At the r2SCAN molecular dynamics level, the recoil ejection of ZnCl2 from the surface of rearranged form of amorphous InGaZnO4 with OH, then modified (added HCl: 6.9 per nm²) (kick along the outward normal to the group ZnCl2 as a whole, which has 2 Zn-Cl bonds to the surface and whose Zn lies 2.13 Å below the highest atom, 1.16 nm² cell at 0 K, one trajectory after a recoil of 2.843 eV) (remark: may be off, as the trajectory didn't conserve energy well; a learned potential made the glass) shows a maximum restoring force on ZnCl2 of 1.60 eV/Å, a height gain of the ZnCl2 at peak restoring force of 0.960 Å, an emission angle θ with respect to the surface normal as the ZnCl2 comes clear of 14 °, a lateral kinetic energy of ZnCl2 as it clears the surface of 0.02 eV, a ro-vibrational KE of ZnCl2 upon detachment from the surface of 0.30 eV and a kinetic energy E_k of the slab as the ZnCl2 comes free of the surface of 0.57 eV.